{"compound": "triclinic C5H4N2O3Se2", "space_group": "P-1, no. 2", "method": "rVV10", "volume [Å³/atom]": 12}
{"compound": "monoclinic In2S2Se3", "space_group": "Cm, no. 8", "method": "HSE06+D3(BJ)", "calculated band gap [eV]": 1.4}
{"compound": "triclinic ordered PdTe0.5Se0.5S", "space_group": "P1, no. 1", "system": "biaxial ε_∥ = +0.5%, (001) plane", "method": "DFT-r2SCAN", "energy relative to the unstrained cell [meV/atom]": 0.535, "mean in-plane stress, positive in tension [GPa]": 0.743}
{"compound": "rhombohedral As3Ga7N2P2", "space_group": "R3m, no. 160", "method": "PET-MAD-S 1.6 (machine-learned potential)", "volume [Å³/atom]": 19}
{"compound": "tetragonal Al4Ga2P3Sb3", "space_group": "P-4m2, no. 115", "system": "biaxial ε_∥ = -1.2%, (001) plane", "method": "HSE12s", "calculated smallest direct gap [eV]": 1.093, "hole mass (harmonic mean over directions) [m_e]": 0.223}
{"compound": "orthorhombic CV2", "space_group": "Pnma, no. 62", "method": "DFT (LDA)", "calculated band gap [eV]": 0.0, "lab value": "VC0.5 (alloy, orthorhombic, Pbcn): band gap = 0 eV (a metal, no gap)"}
{"compound": "tetragonal InRu4Zr5", "space_group": "P4/mmm, no. 123", "system": "+1.2% strain applied along the [100] axis", "method": "DFT-HSE06", "volume [Å³/atom]": 18}
{"compound": "monoclinic O8SSeTe2", "space_group": "Cm, no. 8", "system": "-1.6% strain applied along the [100] axis", "method": "DFT-PBEsol", "mean electron mass [m_e]": 0.50}